{"formula": "BaSrAgAu", "sg": "Amm2, no. 38", "xc": "DFT (r2SCAN)", "field gradient Vzz (Ba) [×10²¹ V/m²]": -1.21, "field gradient's asymmetry (Ba)": 0.92, "quadrupole coupling size (Ba) [MHz]": 6.89, "highest NQR line (Ba) [MHz]": 3.90, "field gradient Vzz (Sr) [×10²¹ V/m²]": 2.65, "field gradient's asymmetry (Sr)": 0.00}
{"formula": "K3Sn(CO3)(PO4)", "sg": "P21/m", "xc": "DFT (r2SCAN)", "field gradient Vzz (Sn) [×10²¹ V/m²]": -23.5, "field gradient's asymmetry (Sn)": 0.08, "field gradient Vzz (C) [×10²¹ V/m²]": 2.92, "field gradient's asymmetry (C)": 0.38, "field gradient Vzz (P) [×10²¹ V/m²]": -2.28, "field gradient's asymmetry (P)": 0.71}
{"formula": "BaLaPd2Sn4", "sg": "Amm2, no. 38", "xc": "DFT (r2SCAN)", "field gradient Vzz (Ba) [×10²¹ V/m²]": 4.10, "field gradient's asymmetry (Ba)": 0.61, "quadrupole coupling size (Ba) [MHz]": 23.4, "highest NQR line (Ba) [MHz]": 12.4, "field gradient Vzz (La) [×10²¹ V/m²]": 4.31, "field gradient's asymmetry (La)": 0.67}
{"formula": "Mn2Se3S", "sg": "Pm", "xc": "r2SCAN+rVV10", "field gradient Vzz (S) [×10²¹ V/m²]": -0.90, "field gradient's asymmetry (S)": 0.33, "quadrupole coupling size (S) [MHz]": 1.51, "highest NQR line (S) [MHz]": 0.766}
{"formula": "YGa3Br6", "sg": "P21/c", "xc": "r2SCAN+rVV10", "field gradient Vzz (Y) [×10²¹ V/m²]": 0.98, "field gradient's asymmetry (Y)": 0.41}
{"formula": "Mn3Pd4Al", "sg": "I4/mmm, no. 139", "xc": "DFT (r2SCAN)", "field gradient Vzz (Pd) [×10²¹ V/m²]": 4.47, "field gradient's asymmetry (Pd)": 0.53, "quadrupole coupling size (Pd) [MHz]": 71.3, "highest NQR line (Pd) [MHz]": 20.4, "field gradient Vzz (Al) [×10²¹ V/m²]": -0.35, "field gradient's asymmetry (Al)": 0.00}
{"formula": "TiPd4Zn3", "sg": "Pmma, no. 51", "xc": "DFT (r2SCAN)", "field gradient Vzz (Ti) [×10²¹ V/m²]": -1.43, "field gradient's asymmetry (Ti)": 0.76, "quadrupole coupling size (Ti) [MHz]": 8.51, "highest NQR line (Ti) [MHz]": 1.71}
{"formula": "Rb2CrCl5", "sg": "P4/mmm", "xc": "r2SCAN+U+rVV10", "field gradient Vzz (Rb) [×10²¹ V/m²]": 2.47, "field gradient's asymmetry (Rb)": 0.91, "quadrupole coupling size (Rb) [MHz]": 7.97, "highest NQR line (Rb) [MHz]": 4.50, "field gradient Vzz (Cr) [×10²¹ V/m²]": 6.46, "field gradient's asymmetry (Cr)": 0.00}
{"formula": "Rb2BaP4O12", "sg": "I-4, no. 82", "xc": "DFT (r2SCAN)", "field gradient Vzz (Rb) [×10²¹ V/m²]": -4.01, "field gradient's asymmetry (Rb)": 0.28, "quadrupole coupling size (Rb) [MHz]": 13.0, "highest NQR line (Rb) [MHz]": 6.56, "field gradient Vzz (Ba) [×10²¹ V/m²]": -3.97, "field gradient's asymmetry (Ba)": 0.00}
{"formula": "Mn2PtAl", "sg": "I-4m2, no. 119", "xc": "DFT (r2SCAN)", "field gradient Vzz (Al) [×10²¹ V/m²]": 0.56, "field gradient's asymmetry (Al)": 0.43, "quadrupole coupling size (Al) [MHz]": 2.00, "highest NQR line (Al) [MHz]": 0.580}
{"formula": "YRu2SiP", "sg": "I4mm, no. 107", "xc": "DFT (r2SCAN)", "field gradient Vzz (Si) [×10²¹ V/m²]": 2.73, "field gradient's asymmetry (Si)": 0.00, "field gradient Vzz (P) [×10²¹ V/m²]": 2.23, "field gradient's asymmetry (P)": 0.00}
{"formula": "ScHf2Pd3", "sg": "P4/mmm, no. 123", "xc": "DFT (r2SCAN)", "field gradient Vzz (Sc) [×10²¹ V/m²]": -0.96, "field gradient's asymmetry (Sc)": 0.00, "quadrupole coupling size (Sc) [MHz]": 5.10, "highest NQR line (Sc) [MHz]": 1.09, "field gradient Vzz (Hf) [×10²¹ V/m²]": 1.85, "field gradient's asymmetry (Hf)": 0.00}
{"formula": "Rb2Al2Sb2O7", "sg": "P-3m1, no. 164", "xc": "DFT (r2SCAN)", "field gradient Vzz (Rb) [×10²¹ V/m²]": 2.18, "field gradient's asymmetry (Rb)": 0.00, "quadrupole coupling size (Rb) [MHz]": 7.05, "highest NQR line (Rb) [MHz]": 3.52, "field gradient Vzz (Al) [×10²¹ V/m²]": -0.74, "field gradient's asymmetry (Al)": 0.00}
{"formula": "La2MgCo2", "sg": "Immm, no. 71", "xc": "DFT (r2SCAN)", "field gradient Vzz (La) [×10²¹ V/m²]": 6.60, "field gradient's asymmetry (La)": 0.51, "quadrupole coupling size (La) [MHz]": 32.9, "highest NQR line (La) [MHz]": 6.85, "field gradient Vzz (Mg) [×10²¹ V/m²]": 1.91, "field gradient's asymmetry (Mg)": 0.51}
{"formula": "ErNiSi2", "sg": "Cmcm", "xc": "DFT (r2SCAN)", "field gradient Vzz (Ni) [×10²¹ V/m²]": 0.34, "field gradient's asymmetry (Ni)": 0.82, "quadrupole coupling size (Ni) [MHz]": 1.35, "highest NQR line (Ni) [MHz]": 0.746}
{"formula": "Y5In2Ge2", "sg": "Cmce", "xc": "DFT (r2SCAN)", "field gradient Vzz (In) [×10²¹ V/m²]": 15.2, "field gradient's asymmetry (In)": 0.49, "quadrupole coupling size (In) [MHz]": 283, "highest NQR line (In) [MHz]": 46.3, "field gradient Vzz (Ge) [×10²¹ V/m²]": 4.92, "field gradient's asymmetry (Ge)": 0.32}